Fddd Ag2SO4(111) on I41/amd ZrSiO4(110) was studied in r2SCAN+rVV10, where its W_sep equals 0.901 J m-2, its shortest nearest-neighbor distance across the interface equals 2.14 angstrom and its interface dipole barrier equals -1.42 eV.
rhombohedral Sr3P2O8(0001) covered by tetragonal W5Si3(101) was studied in r2SCAN+rVV10 (remark: this method failed a lab check: work of separation), where its W_sep equals 0.886 J m-2.